Computed values

HfVSe₄, isolated sheet, biaxially strained in plane by +1% / DFT-PBEsol / density of states within about 0.2 eV of the Fermi energy 0.469 states/eV per atom / spin polarization near the Fermi level 78.16 % / highest spin moment of any atom 1.177 μB / strain-induced change in total energy 1.664 meV atom⁻¹ / average in-plane stress σ2D (+ tensile, − compressive) 0.778 N/m
ZnWO3 (R-3c) / DFT-PBE / density of states within about 0.2 eV of the Fermi energy 0.428 states/eV per atom